First-principles data

## bare NiAl(110), surface Ni atom (bonded to 6 Al and 4 Ni, and to O of the adsorbate; 0.2 Å below the adsorbate-free surface's top heavy atom) beside reacted O3 (split into 3 × O (on Al and Ni)), coverage 1.08 per nm²
PBEsol ΔSCF on r2SCAN+rVV10 geometries results
remark: its lab check passed, but had no case like this; other products may be lower
nickel 2p3/2 electron binding energy below the Fermi level after calibration against a single experimental peak: 852.52 eV
Ni 2p3/2 CLS relative to the substrate component: -0.35 eV

## clean (010)-oriented NiSi surface (Pnma convention, b shorter than a and c), surface Ni atom (bonded to H and 5 Si, and to Ge of the adsorbate; 0.2 Å above the adsorbate-free surface's top heavy atom) beside reacted GeH4 (split into GeH3 (on Ni and Si) and H (on Si)), adsorption density 0.89 nm⁻²
PBEsol ΔSCF on r2SCAN+rVV10 geometries results
remark: its lab check passed, but had no case like this; the thin slab distorts; the surface is metastable, as it has a lower form; its calibration, in a metal, may not carry over; other products may be lower
nickel 2p3/2 electron binding energy below the Fermi level after calibration against a single experimental peak: 853.11 eV